{"formula": "dissociation of adsorbed CO into adsorbed C and O atoms on Mo(321) with 9.0 preadsorbed CO per nm²", "case": "surface cell area 1.11 nm²", "xc": "rev-vdW-DF2", "remark": "this method missed its lab check on clean surfaces' barriers; the layer has a lower arrangement that the search missed; the surface itself rearranges; counts from the reactant's rearranged layer; the search may have missed a lower arrangement of the layer; no saddle was found on the path", "energy of the proposed path's top less that on the clean surface, both relative to the gas [eV]": 0.41}